{"compound": "Sc2Hf3N4", "space_group": "P-3m1", "system": "dilute Rh solute", "method": "r2SCAN", "ΔH_sol(Rh) [eV]": 1.07, "Rh solution enthalpy at saturation [eV]": 2.99, "lattice volume change per dissolved rhodium atom [Å^3]": -6.3}
{"compound": "cubic ScHf6N8", "space_group": "Fm-3m, No. 225", "system": "isolated Rh solute atom", "method": "r2SCAN", "ΔH_sol(Rh) [eV]": 1.30, "Rh solution enthalpy at saturation [eV]": 1.74, "lattice volume change per dissolved rhodium atom [Å^3]": -2.8}
{"compound": "monoclinic HfZr5N5", "space_group": "C2/m, No. 12", "system": "isolated Rh solute atom", "method": "r2SCAN", "ΔH_sol(Rh) [eV]": 2.08, "Rh solution enthalpy at saturation [eV]": 3.72, "lattice volume change per dissolved rhodium atom [Å^3]": 16.6}
{"compound": "hexagonal Hf3GaC2", "space_group": "P6_3/mmc, No. 194", "system": "isolated Rh solute atom", "method": "r2SCAN", "ΔH_sol(Rh) [eV]": -0.07, "Rh solution enthalpy at saturation [eV]": 1.41, "lattice volume change per dissolved rhodium atom [Å^3]": -2.7}
{"compound": "orthorhombic Nb3AlC", "space_group": "Cmcm, No. 63", "system": "isolated Rh solute atom", "method": "r2SCAN", "ΔH_sol(Rh) [eV]": -0.06, "Rh solution enthalpy at saturation [eV]": 1.58, "lattice volume change per dissolved rhodium atom [Å^3]": -0.4}